Crystal & Theory & Remark & Base-10 logarithm of the desorption rate constant in s⁻¹ at 200 °C & Base-10 logarithm of the desorption rate constant in s⁻¹ at 300 °C & Base-10 logarithm of the desorption rate constant in s⁻¹ at 400 °C \\
\hline
cyclopentadiene adsorbed on Mo(111) & detailed balance with unit sticking on r2SCAN+rVV10//rev-vdW-DF2 & the same calculation in rev-vdW-DF2 missed its lab check on binding energies & -9.6 & -4.8 & -1.5 \\